Relaxed structures from a DFT study of Hf(N(CH3)2)2Cp adsorbed on Hf/N-terminated HfN(100)

They can include metastable forms and reference structures, such as a clean host or a free molecule. Learned potentials proposed many of the starting structures, and made any amorphous part.

A slab (C9H17Hf61N62), relaxed in rev-vdW-DF2 with the first 60 atoms held:
149
Lattice="13.205 0 0 -6.2141 11.6514 0 0 0 25" pbc="T T F"
N 0.01 0 6
Hf 8.166 0.388 6
N 3.117 0.777 6
Hf 11.273 1.165 6
N 6.224 1.554 6
Hf 1.175 1.942 6
N 9.331 2.33 6
Hf 4.282 2.719 6
N -0.767 3.107 6
Hf 7.389 3.495 6
N 2.34 3.884 6
Hf 10.496 4.272 6
N 5.447 4.661 6
Hf 0.398 5.049 6
N 8.554 5.437 6
Hf 3.505 5.826 6
N -1.544 6.214 6
Hf 6.613 6.603 6
N 1.563 6.991 6
Hf -3.485 7.379 6
N 4.671 7.768 6
Hf -0.378 8.156 6
N 7.778 8.544 6
Hf 2.729 8.933 6
N -2.32 9.321 6
Hf 5.836 9.71 6
N 0.787 10.098 6
Hf -4.262 10.486 6
N 3.894 10.875 6
Hf -1.155 11.263 6
Hf 0.01 0 8.265
N 8.166 0.388 8.265
Hf 3.117 0.777 8.265
N 11.273 1.165 8.265
Hf 6.224 1.554 8.265
N 1.175 1.942 8.265
Hf 9.331 2.33 8.265
N 4.282 2.719 8.265
Hf -0.767 3.107 8.265
N 7.389 3.495 8.265
Hf 2.34 3.884 8.265
N 10.496 4.272 8.265
Hf 5.447 4.661 8.265
N 0.398 5.049 8.265
Hf 8.554 5.437 8.265
N 3.505 5.826 8.265
Hf -1.544 6.214 8.265
N 6.613 6.603 8.265
Hf 1.563 6.991 8.265
N -3.485 7.379 8.265
Hf 4.671 7.768 8.265
N -0.378 8.156 8.265
Hf 7.778 8.544 8.265
N 2.729 8.933 8.265
Hf -2.32 9.321 8.265
N 5.836 9.71 8.265
Hf 0.787 10.098 8.265
N -4.262 10.486 8.265
Hf 3.894 10.875 8.265
N -1.155 11.263 8.265
Hf 8.161 0.386 10.534
Hf 11.271 1.159 10.527
Hf 1.192 1.947 10.523
Hf 7.375 3.49 10.522
Hf 10.497 4.27 10.529
Hf 0.413 5.036 10.527
Hf 3.511 5.797 10.531
Hf 6.604 6.585 10.526
Hf -3.485 7.377 10.529
Hf -0.381 8.151 10.527
Hf 2.731 8.931 10.53
Hf 5.836 9.707 10.528
Hf -4.254 10.49 10.53
Hf -1.155 11.27 10.523
N 0.017 0.003 10.569
N 3.122 0.787 10.602
N 6.218 1.56 10.604
N 9.325 2.329 10.569
Hf 4.279 2.733 10.644
N -0.761 3.101 10.562
N 2.331 3.884 10.569
N 5.453 4.662 10.564
N 8.55 5.431 10.558
N -1.536 6.207 10.565
N 1.57 6.981 10.566
N 4.667 7.755 10.566
N 7.774 8.539 10.57
N -2.317 9.323 10.562
N 0.783 10.095 10.563
N 3.893 10.872 10.561
Hf 9.349 2.322 12.712
Hf -0.78 3.098 12.707
Hf 8.573 5.437 12.707
Hf -1.549 6.208 12.713
Hf 1.557 6.996 12.706
Hf 4.671 7.783 12.708
Hf 7.789 8.543 12.715
Hf -2.312 9.293 12.711
Hf 0.795 10.072 12.71
Hf 3.892 10.866 12.718
Hf 6.984 11.637 12.714
Hf 3.113 0.735 12.798
Hf 6.248 1.52 12.804
N 1.149 1.923 12.772
N 4.282 2.729 12.849
N 7.423 3.492 12.772
N 0.381 5.05 12.821
N 3.501 5.848 12.821
N 6.628 6.616 12.815
N -1.146 11.227 12.806
N 8.168 0.376 12.873
N 11.278 1.154 12.863
Hf 2.325 3.873 12.878
N 10.496 4.262 12.867
Hf 5.467 4.666 12.867
N -3.487 7.373 12.863
N -0.377 8.142 12.859
N 2.732 8.922 12.865
N 5.84 9.7 12.858
N -4.258 10.478 12.868
Hf 4.292 2.795 15.083
N 5.663 4.635 15.144
H 6.279 0.235 15.237
N 2.183 3.73 15.15
H 1.23 1.828 15.302
H 7.456 3.491 15.272
H 7.689 5.27 15.343
H 2.554 5.822 15.324
H 4.276 6.242 15.32
H -2.579 11.293 15.344
H 0.117 3.234 15.354
C 1.122 2.857 15.669
C 7.024 4.424 15.653
H 0.896 5.319 15.715
H 5.965 6.667 15.675
C 4.114 0.486 15.843
C 5.524 0.809 15.779
C 1.963 5.034 15.803
C 5.196 5.876 15.787
C 5.785 1.76 16.81
H 1.107 2.852 16.777
H 7.047 4.416 16.761
C 3.553 1.255 16.908
H 2.215 5.012 16.883
H 5.012 5.744 16.873
H 6.757 2.187 17.037
H 2.517 1.223 17.229
C 4.577 2.041 17.496
H 4.456 2.734 18.326

A slab (C9H17Hf61N62), relaxed in rev-vdW-DF2 with the first 60 atoms held:
149
Lattice="13.205 0 0 -6.2141 11.6514 0 0 0 25" pbc="T T F"
N 0.01 0 6
Hf 8.166 0.388 6
N 3.117 0.777 6
Hf 11.273 1.165 6
N 6.224 1.554 6
Hf 1.175 1.942 6
N 9.331 2.33 6
Hf 4.282 2.719 6
N -0.767 3.107 6
Hf 7.389 3.495 6
N 2.34 3.884 6
Hf 10.496 4.272 6
N 5.447 4.661 6
Hf 0.398 5.049 6
N 8.554 5.437 6
Hf 3.505 5.826 6
N -1.544 6.214 6
Hf 6.613 6.603 6
N 1.563 6.991 6
Hf -3.485 7.379 6
N 4.671 7.768 6
Hf -0.378 8.156 6
N 7.778 8.544 6
Hf 2.729 8.933 6
N -2.32 9.321 6
Hf 5.836 9.71 6
N 0.787 10.098 6
Hf -4.262 10.486 6
N 3.894 10.875 6
Hf -1.155 11.263 6
Hf 0.01 0 8.265
N 8.166 0.388 8.265
Hf 3.117 0.777 8.265
N 11.273 1.165 8.265
Hf 6.224 1.554 8.265
N 1.175 1.942 8.265
Hf 9.331 2.33 8.265
N 4.282 2.719 8.265
Hf -0.767 3.107 8.265
N 7.389 3.495 8.265
Hf 2.34 3.884 8.265
N 10.496 4.272 8.265
Hf 5.447 4.661 8.265
N 0.398 5.049 8.265
Hf 8.554 5.437 8.265
N 3.505 5.826 8.265
Hf -1.544 6.214 8.265
N 6.613 6.603 8.265
Hf 1.563 6.991 8.265
N -3.485 7.379 8.265
Hf 4.671 7.768 8.265
N -0.378 8.156 8.265
Hf 7.778 8.544 8.265
N 2.729 8.933 8.265
Hf -2.32 9.321 8.265
N 5.836 9.71 8.265
Hf 0.787 10.098 8.265
N -4.262 10.486 8.265
Hf 3.894 10.875 8.265
N -1.155 11.263 8.265
Hf 8.179 0.403 10.528
Hf 11.27 1.183 10.522
Hf 1.174 1.949 10.532
Hf 4.286 2.719 10.531
Hf 7.415 3.503 10.53
Hf 0.392 5.046 10.525
Hf 3.51 5.83 10.527
Hf 6.632 6.596 10.527
Hf -3.482 7.36 10.523
Hf -0.378 8.146 10.527
Hf 2.73 8.932 10.527
Hf 5.837 9.71 10.528
Hf -4.257 10.492 10.526
Hf -1.153 11.264 10.529
N 0.008 0.007 10.569
N 3.119 0.779 10.559
N 6.234 1.562 10.565
N 9.33 2.324 10.565
N -0.775 3.112 10.609
N 2.342 3.889 10.567
Hf 10.48 4.268 10.645
N 5.459 4.66 10.567
N 8.548 5.444 10.567
N -1.55 6.203 10.608
N 1.564 6.986 10.566
N 4.681 7.765 10.566
N 7.785 8.543 10.561
N -2.321 9.313 10.568
N 0.79 10.103 10.569
N 3.897 10.881 10.559
Hf 3.123 0.782 12.717
Hf 6.212 1.546 12.708
Hf 2.363 3.884 12.717
Hf 5.441 4.665 12.707
Hf 1.588 6.997 12.718
Hf 4.673 7.775 12.713
Hf 7.779 8.562 12.706
Hf -2.314 9.342 12.713
Hf 0.791 10.09 12.714
Hf 3.904 10.858 12.706
Hf -6.189 11.643 12.712
N 8.164 0.37 12.818
N 11.291 1.134 12.771
Hf -0.727 3.106 12.806
N 7.376 3.491 12.823
N 0.443 5.059 12.811
Hf -1.51 6.233 12.804
N 6.604 6.619 12.822
N -3.482 7.415 12.77
N 1.185 1.945 12.874
Hf 9.345 2.31 12.872
N 4.293 2.72 12.867
N 10.474 4.264 12.856
Hf 8.562 5.462 12.875
N 3.519 5.83 12.858
N -0.37 8.155 12.867
N 2.732 8.936 12.86
N 5.844 9.715 12.865
N -4.25 10.488 12.862
N -1.144 11.264 12.86
N 9.463 2.186 15.142
Hf 10.478 4.259 15.119
N 8.616 5.633 15.142
H 11.344 1.198 15.279
H 7.38 2.596 15.318
H 6.948 4.319 15.322
H -3.359 7.368 15.292
H 8.081 7.69 15.345
H 9.916 0.115 15.374
H 0.391 4.9 15.5
H 7.852 0.927 15.709
C 10.322 1.115 15.667
H 6.61 6.018 15.715
C 8.888 6.983 15.661
C 8.157 1.989 15.796
C 7.366 5.213 15.799
C -0.479 4.742 16.135
H -1.281 6.816 16.387
H -0.412 2.544 16.524
C -1.367 5.753 16.598
C -0.904 3.501 16.678
H 10.35 1.117 16.774
H 8.887 7.004 16.767
H 8.185 2.24 16.875
H 7.509 5 16.878
C -2.347 5.129 17.423
C 11.143 3.738 17.471
H 10.589 2.997 18.041
H 10.054 5.629 17.958

A slab (C9H17Hf61N62), relaxed in rev-vdW-DF2 with the first 60 atoms held:
149
Lattice="13.205 0 0 -6.2141 11.6514 0 0 0 25" pbc="T T F"
N 0.01 0 6
Hf 8.166 0.388 6
N 3.117 0.777 6
Hf 11.273 1.165 6
N 6.224 1.554 6
Hf 1.175 1.942 6
N 9.331 2.33 6
Hf 4.282 2.719 6
N -0.767 3.107 6
Hf 7.389 3.495 6
N 2.34 3.884 6
Hf 10.496 4.272 6
N 5.447 4.661 6
Hf 0.398 5.049 6
N 8.554 5.437 6
Hf 3.505 5.826 6
N -1.544 6.214 6
Hf 6.613 6.603 6
N 1.563 6.991 6
Hf -3.485 7.379 6
N 4.671 7.768 6
Hf -0.378 8.156 6
N 7.778 8.544 6
Hf 2.729 8.933 6
N -2.32 9.321 6
Hf 5.836 9.71 6
N 0.787 10.098 6
Hf -4.262 10.486 6
N 3.894 10.875 6
Hf -1.155 11.263 6
Hf 0.01 0 8.265
N 8.166 0.388 8.265
Hf 3.117 0.777 8.265
N 11.273 1.165 8.265
Hf 6.224 1.554 8.265
N 1.175 1.942 8.265
Hf 9.331 2.33 8.265
N 4.282 2.719 8.265
Hf -0.767 3.107 8.265
N 7.389 3.495 8.265
Hf 2.34 3.884 8.265
N 10.496 4.272 8.265
Hf 5.447 4.661 8.265
N 0.398 5.049 8.265
Hf 8.554 5.437 8.265
N 3.505 5.826 8.265
Hf -1.544 6.214 8.265
N 6.613 6.603 8.265
Hf 1.563 6.991 8.265
N -3.485 7.379 8.265
Hf 4.671 7.768 8.265
N -0.378 8.156 8.265
Hf 7.778 8.544 8.265
N 2.729 8.933 8.265
Hf -2.32 9.321 8.265
N 5.836 9.71 8.265
Hf 0.787 10.098 8.265
N -4.262 10.486 8.265
Hf 3.894 10.875 8.265
N -1.155 11.263 8.265
Hf 8.165 0.395 10.523
Hf 11.268 1.162 10.534
Hf 1.173 1.935 10.528
Hf 4.299 2.723 10.523
Hf 10.482 4.267 10.521
Hf 0.399 5.047 10.529
Hf 3.519 5.813 10.526
Hf 6.619 6.574 10.531
Hf -3.494 7.361 10.527
Hf -0.378 8.153 10.529
Hf 2.726 8.928 10.527
Hf 5.838 9.707 10.53
Hf -4.262 10.484 10.528
Hf -1.147 11.267 10.531
N 3.123 0.78 10.57
N 6.228 1.564 10.602
N 9.325 2.337 10.604
N -0.774 3.106 10.568
Hf 7.385 3.509 10.643
N 2.346 3.878 10.561
N 5.438 4.661 10.566
N 8.56 5.438 10.567
N -1.549 6.207 10.559
N 1.57 6.983 10.565
N 4.677 7.757 10.566
N 7.774 8.532 10.566
N -2.324 9.316 10.571
N 0.79 10.099 10.561
N 3.89 10.872 10.563
N -6.205 11.648 10.56
Hf 3.098 0.762 12.714
Hf -0.75 3.098 12.712
Hf 2.326 3.875 12.707
Hf -1.524 6.213 12.708
Hf 1.557 6.985 12.713
Hf 4.664 7.773 12.706
Hf 7.778 8.559 12.709
Hf -2.31 9.319 12.716
Hf 0.794 10.069 12.71
Hf 3.902 10.849 12.71
Hf -6.207 11.643 12.718
N 8.174 0.352 12.805
Hf 6.219 1.512 12.803
Hf 9.354 2.295 12.8
N 4.254 2.7 12.773
N 7.389 3.505 12.848
N 10.528 4.268 12.772
N 3.486 5.828 12.818
N 6.609 6.625 12.821
N -3.471 7.391 12.818
N 11.274 1.153 12.874
N 1.18 1.931 12.863
Hf 5.431 4.653 12.87
N 0.398 5.039 12.867
Hf 8.575 5.439 12.875
N -0.381 8.149 12.863
N 2.73 8.918 12.859
N 5.839 9.699 12.866
N -4.258 10.477 12.858
N -1.152 11.254 12.866
Hf 7.363 3.563 15.082
N 5.277 4.536 15.141
N 8.774 5.379 15.153
H 6.685 0.396 15.269
H 9.329 1.001 15.283
H 4.237 2.681 15.279
H 3.191 4.14 15.334
H 10.513 4.154 15.293
H 5.742 6.607 15.314
H 7.459 7.048 15.332
H -2.377 5.918 15.365
C 4.175 3.711 15.651
C 10.121 5.107 15.671
H 4.057 6.185 15.688
H 9.162 7.391 15.704
C 7.138 1.243 15.79
C 8.552 1.561 15.805
C 5.109 5.85 15.789
C 8.358 6.635 15.804
C 6.529 1.992 16.843
H 4.153 3.701 16.759
H 10.135 5.097 16.779
C 8.763 2.496 16.861
H 5.346 5.818 16.872
H 8.157 6.502 16.886
H 5.478 1.957 17.112
H 9.723 2.916 17.144
C 7.522 2.765 17.493
H 7.362 3.443 18.329

A slab (C9H17Hf61N62), relaxed in rev-vdW-DF2 with the first 60 atoms held:
149
Lattice="13.205 0 0 -6.2141 11.6514 0 0 0 25" pbc="T T F"
N 0.01 0 6
Hf 8.166 0.388 6
N 3.117 0.777 6
Hf 11.273 1.165 6
N 6.224 1.554 6
Hf 1.175 1.942 6
N 9.331 2.33 6
Hf 4.282 2.719 6
N -0.767 3.107 6
Hf 7.389 3.495 6
N 2.34 3.884 6
Hf 10.496 4.272 6
N 5.447 4.661 6
Hf 0.398 5.049 6
N 8.554 5.437 6
Hf 3.505 5.826 6
N -1.544 6.214 6
Hf 6.613 6.603 6
N 1.563 6.991 6
Hf -3.485 7.379 6
N 4.671 7.768 6
Hf -0.378 8.156 6
N 7.778 8.544 6
Hf 2.729 8.933 6
N -2.32 9.321 6
Hf 5.836 9.71 6
N 0.787 10.098 6
Hf -4.262 10.486 6
N 3.894 10.875 6
Hf -1.155 11.263 6
Hf 0.01 0 8.265
N 8.166 0.388 8.265
Hf 3.117 0.777 8.265
N 11.273 1.165 8.265
Hf 6.224 1.554 8.265
N 1.175 1.942 8.265
Hf 9.331 2.33 8.265
N 4.282 2.719 8.265
Hf -0.767 3.107 8.265
N 7.389 3.495 8.265
Hf 2.34 3.884 8.265
N 10.496 4.272 8.265
Hf 5.447 4.661 8.265
N 0.398 5.049 8.265
Hf 8.554 5.437 8.265
N 3.505 5.826 8.265
Hf -1.544 6.214 8.265
N 6.613 6.603 8.265
Hf 1.563 6.991 8.265
N -3.485 7.379 8.265
Hf 4.671 7.768 8.265
N -0.378 8.156 8.265
Hf 7.778 8.544 8.265
N 2.729 8.933 8.265
Hf -2.32 9.321 8.265
N 5.836 9.71 8.265
Hf 0.787 10.098 8.265
N -4.262 10.486 8.265
Hf 3.894 10.875 8.265
N -1.155 11.263 8.265
Hf 8.165 0.382 10.527
Hf 11.275 1.162 10.531
Hf 1.176 1.939 10.53
Hf 4.291 2.722 10.527
Hf 7.389 3.502 10.525
Hf 10.49 4.269 10.532
Hf 0.396 5.042 10.526
Hf 3.524 5.832 10.523
Hf -3.503 7.373 10.522
Hf -0.379 8.154 10.528
Hf 2.743 8.919 10.527
Hf 5.841 9.683 10.53
Hf -4.269 10.468 10.528
Hf -1.154 11.262 10.527
N 3.114 0.771 10.569
N 6.229 1.556 10.566
N 9.327 2.326 10.568
N -0.768 3.104 10.559
N 2.347 3.888 10.568
N 5.454 4.671 10.608
N 8.546 5.442 10.608
N -1.551 6.213 10.569
Hf 6.609 6.619 10.645
N 1.568 6.985 10.561
N 4.662 7.77 10.567
N 7.782 8.548 10.566
N -2.324 9.315 10.559
N 0.793 10.09 10.566
N 3.9 10.864 10.567
N -6.207 11.639 10.565
Hf 0.011 0.014 12.708
Hf 3.126 0.777 12.714
Hf 6.23 1.529 12.718
Hf 9.342 2.31 12.717
Hf -0.768 3.099 12.717
Hf 2.324 3.869 12.713
Hf -1.529 6.205 12.712
Hf 1.549 6.981 12.706
Hf -2.301 9.32 12.706
Hf 0.781 10.092 12.713
Hf 3.887 10.879 12.707
N 7.401 3.451 12.81
Hf 5.446 4.622 12.803
Hf 8.574 5.403 12.805
N 3.475 5.806 12.77
N -3.449 7.377 12.771
N 2.71 8.932 12.822
N 5.833 9.723 12.823
N -4.247 10.496 12.818
N 8.168 0.374 12.857
N 11.277 1.154 12.867
N 1.18 1.931 12.86
N 4.287 2.712 12.867
N 10.498 4.262 12.874
N 0.402 5.037 12.862
N 6.609 6.626 12.855
Hf 4.652 7.75 12.875
N -0.38 8.146 12.865
Hf 7.802 8.541 12.873
N -1.157 11.258 12.86
Hf 6.613 6.623 15.117
N 4.527 7.625 15.141
N 7.968 8.491 15.143
H 3.568 5.727 15.29
H -3.484 7.289 15.281
H 4.907 9.714 15.318
H 6.631 10.141 15.32
H 2.46 7.138 15.35
H -3.194 9.058 15.373
H 7.472 3.556 15.489
C 3.463 6.753 15.662
C -3.888 8.232 15.668
H 3.248 9.217 15.716
H -4.878 10.504 15.709
C 4.315 8.927 15.798
C 7.532 9.738 15.797
C 7.22 4.401 16.127
H 5.011 4.164 16.397
H 9.208 5.348 16.5
C 5.919 4.726 16.601
C 8.133 5.348 16.662
H 3.448 6.741 16.769
H -3.876 8.209 16.775
H 4.572 8.901 16.876
H 7.324 9.596 16.877
C 6.031 5.884 17.426
C 7.398 6.268 17.462
H 5.223 6.369 17.967
H 7.808 7.098 18.03
